First-principles data

Calculations on hexagonal La2Cu2PbSn (P-6m2, hexagonal) (biaxially strained by +0.8% in the (0001) plane) with PET-OMAD-S (machine-learned potential) (remark: doubtful: it relaxed to a cell whose proportions differ from the given one's by over 8%) yield an E_strain of 1.208 meV per atom and an average of the two in-plane principal stresses (tension taken as positive) of 1.028 GPa.